Computed values

At the DFT (PBEsol) level, a (100)-oriented Sn2Cu2Ag surface in C2/m (d_slab = 3.9 Å) shows a mean nearest-neighbour distance of 2.666 Å, a film thickness measured between the outermost atomic centers of 2.981 Å and a shortest interatomic distance of 2.640 Å. According to DFT (PBE), a (111) film of Mo (about 10 Å thick, with W for the outermost Mo) has an electronic density of states near the Fermi level (within about 0.2 eV) of 0.688 states/eV per atom.